{"formula": "Er(OH)₂Cl", "sg": "P2₁/m", "xc": "r²SCAN+rVV10 and r²SCAN", "centre of the most intense infrared absorption band [cm⁻¹]": 3692, "IR intensity of the most intense mode [km/mol]": 849, "summed IR intensity ΣI_IR [km/mol]": 3031, "wavenumber of the highest-lying longitudinal polar phonon [cm⁻¹]": 3717}
{"formula": "MnTiSb2O8", "sg": "Cmmm", "xc": "r²SCAN+U and HSE06", "centre of the most intense infrared absorption band [cm⁻¹]": 375, "IR intensity of the most intense mode [km/mol]": 3067, "summed IR intensity ΣI_IR [km/mol]": 13392, "wavenumber of the highest-lying longitudinal polar phonon [cm⁻¹]": 831}
{"formula": "UH₁₂C₈O₆", "sg": "P1̄", "xc": "r²SCAN+rVV10 and r²SCAN", "centre of the most intense infrared absorption band [cm⁻¹]": 1530, "IR intensity of the most intense mode [km/mol]": 1121, "summed IR intensity ΣI_IR [km/mol]": 6365, "wavenumber of the highest-lying longitudinal polar phonon [cm⁻¹]": 3095}
{"formula": "Gd(SO₄)Cl", "sg": "P2₁/c", "xc": "r²SCAN and HSE06", "centre of the most intense infrared absorption band [cm⁻¹]": 1243, "IR intensity of the most intense mode [km/mol]": 1367, "summed IR intensity ΣI_IR [km/mol]": 5281, "wavenumber of the highest-lying longitudinal polar phonon [cm⁻¹]": 1330}
{"formula": "α-gadolinium sesquisulfide", "xc": "r²SCAN and PBEsol", "centre of the most intense infrared absorption band [cm⁻¹]": 202, "IR intensity of the most intense mode [km/mol]": 625, "summed IR intensity ΣI_IR [km/mol]": 2596, "wavenumber of the highest-lying longitudinal polar phonon [cm⁻¹]": 337}
{"formula": "paramontroseite vanadium dioxide", "xc": "r²SCAN+U and HSE06", "centre of the most intense infrared absorption band [cm⁻¹]": 204, "IR intensity of the most intense mode [km/mol]": 1349, "summed IR intensity ΣI_IR [km/mol]": 5082, "wavenumber of the highest-lying longitudinal polar phonon [cm⁻¹]": 877}
{"formula": "K3ErV2O8", "sg": "P-3m1", "xc": "r2SCAN", "centre of the most intense infrared absorption band [cm⁻¹]": 761, "IR intensity of the most intense mode [km/mol]": 6216, "summed IR intensity ΣI_IR [km/mol]": 10872, "wavenumber of the highest-lying longitudinal polar phonon [cm⁻¹]": 1011}
{"formula": "CaLaON", "sg": "P4/mmm", "xc": "r2SCAN", "centre of the most intense infrared absorption band [cm⁻¹]": 88, "IR intensity of the most intense mode [km/mol]": 3519, "summed IR intensity ΣI_IR [km/mol]": 6155, "wavenumber of the highest-lying longitudinal polar phonon [cm⁻¹]": 528}
{"formula": "CePO4", "sg": "P21/c", "xc": "r²SCAN+U and HSE06", "centre of the most intense infrared absorption band [cm⁻¹]": 1016, "IR intensity of the most intense mode [km/mol]": 921, "summed IR intensity ΣI_IR [km/mol]": 4842, "wavenumber of the highest-lying longitudinal polar phonon [cm⁻¹]": 1169}
{"formula": "γ-Hf(H₂PO₄)(PO₄)·2H₂O", "xc": "r²SCAN+rVV10 and r²SCAN", "centre of the most intense infrared absorption band [cm⁻¹]": 3081, "IR intensity of the most intense mode [km/mol]": 2302, "summed IR intensity ΣI_IR [km/mol]": 20440, "wavenumber of the highest-lying longitudinal polar phonon [cm⁻¹]": 3628}
{"formula": "Cs3FeBr5", "sg": "I4/mcm", "xc": "r²SCAN+U+rVV10 and HSE06", "centre of the most intense infrared absorption band [cm⁻¹]": 224, "IR intensity of the most intense mode [km/mol]": 229, "summed IR intensity ΣI_IR [km/mol]": 580, "wavenumber of the highest-lying longitudinal polar phonon [cm⁻¹]": 259}
{"formula": "CaMgSc4S8", "sg": "R3m", "xc": "r2SCAN", "centre of the most intense infrared absorption band [cm⁻¹]": 214, "IR intensity of the most intense mode [km/mol]": 2643, "summed IR intensity ΣI_IR [km/mol]": 8869, "wavenumber of the highest-lying longitudinal polar phonon [cm⁻¹]": 412}